PBEsol gives the band of the C-C stretch of CH3 bonded to C (mixed with the rock of CH3 bonded to C; the lower in wavenumber of 2 such; 3 modes per cell) at the reacting site after the step O-H* + Hf(OEt)4 → O-Hf(OEt)3* + EtOH on α-cristobalite SiO2(101) with 4.9 single silanols per nm² (1.6 nm² cell) (remark: not checked against measurements; the product may have lower forms; rough, from few k-points) a total in-plane IR intensity per cell (both components added) of 140 km/mol.

PBEsol gives the band of the Si-H stretch of SiH bonded to Ge and two Si (one mode per cell) beside the reacting site before the step Si2H6(g) → Si2H5* + H* (at two bonded surface atoms (bare Si and bare Ge)) on otherwise hydrogen-covered silicon (110) face (1.3 nm² cell) (remark: not checked against measurements; rough, from few k-points) a total in-plane IR intensity per cell (both components added) of 61 km/mol.